Calculated properties

When the (10-11) face of LaMg2Ni9 (R-3m, No. 166) (top layer Ni, then Mg) is calculated with DFT (r2SCAN), the E_vac − EF is 3.93 eV.
When Al on Si's site in Hf3SiO8 (I-42m) is calculated with r2SCAN with HSE06 band edges, the unpaired electron count at charge +1 is 0.00, the unpaired electron count at charge 0 is 1 and the unpaired electron count at charge -1 is 0.00.